Simulation summary

We ran MACE-MPA-0 (machine-learned potential) on Zn3Ga3Si2TaO14 (P321) (remark: without LO-TO splitting) and found that its highest zone-center phonon is 972 cm-1.

When Al4In2TbY (P4/mmm, tetragonal) is calculated with GGA-PBEsol (remark: without LO-TO splitting), the highest zone-center phonon is 269 cm-1.

When Cd6HgTe7 (R3m) is calculated with MACE-MPA-0 (machine-learned potential) (remark: without LO-TO splitting), the highest zone-center phonon is 151 cm-1.

When YMgAsO (P4/nmm) is calculated with MACE-MPA-0 (machine-learned potential) (remark: without LO-TO splitting), the highest zone-center phonon is 421 cm-1.

We ran PET-MAD-S 1.6+D3(BJ) (machine-learned potential) on C48H20Cl4 (P-1, triclinic) (at 2 GPa) (remark: without LO-TO splitting) and found that its highest zone-center phonon is 3287 cm-1.

When C10H22MnN4O16P4 (P-1, triclinic) (at 5 GPa) is calculated with rVV10 (remark: without LO-TO splitting), the highest zone-center phonon is 3466 cm-1.

We ran PET-OMat-S (machine-learned potential) on Co4Pt (I4/m, tetragonal) (remark: without LO-TO splitting) and found that its highest zone-center phonon is 234 cm-1.

When La2Pd3Sb4Zn (P-4m2, tetragonal) is calculated with MACE-MPA-0 (machine-learned potential) (remark: without LO-TO splitting), the highest zone-center phonon is 196 cm-1.

When C5H11NO2 (P21/c) (at 2 GPa) is calculated with rVV10 (remark: without LO-TO splitting), the highest zone-center phonon is 3433 cm-1.

When S5SbW (C2/c, monoclinic) is calculated with GGA-PBEsol (remark: without LO-TO splitting), the highest zone-center phonon is 431 cm-1.

When Mn2FeGe (P4/mmm) is calculated with MACE-MPA-0 (machine-learned potential) (remark: without LO-TO splitting), the highest zone-center phonon is 228 cm-1.

We ran MACE-MPA-0 (machine-learned potential) on As3La2PdRh4 (P-4m2, tetragonal) (remark: without LO-TO splitting) and found that its highest zone-center phonon is 258 cm-1.

When In3GaAl3N7 (R3m) is calculated with PET-OMAD-S+D3(BJ) (machine-learned potential) (remark: without LO-TO splitting), the highest zone-center phonon is 794 cm-1.

We ran SevenNet-0 (machine-learned potential) on CsLaO6Si2 (P4/mmm, tetragonal) (remark: without LO-TO splitting) and found that its highest zone-center phonon is 636 cm-1.

We ran r2SCAN+D3(BJ) on C6H8N2O2 (P21/c, monoclinic) (at 4.5 GPa) (remark: without LO-TO splitting) and found that its highest zone-center phonon is 3217 cm-1.

When C28H16S2 (P21/c) (at 1.5 GPa) is calculated with HSE06+D3(BJ) (remark: without LO-TO splitting), the highest zone-center phonon is 3308 cm-1.